First-principles data

non-crystalline SiO2 with 4.1 surface OH groups per square nanometer, tricarbonyl(trimethylenemethane)ruthenium adsorbed on a full inhibitor layer of acetic acid (bound by AcOH + OH* → C2H3O2* + H2O; 3.4 per nm²), less one molecule per cell,, slab cell with a surface area of 1.45 nm² by r2SCAN+rVV10 (remark: one patch of a glass that a learned potential made; the slab has a lower form) -> nearest-neighbor distance from the molecule's O to inhibitor C 2.84 Å, height of the precursor Ru atom above the topmost heavy atom of the undisturbed layer 0.1 Å, sum of the Bader net atomic charges over the adsorbed molecule 0.00 e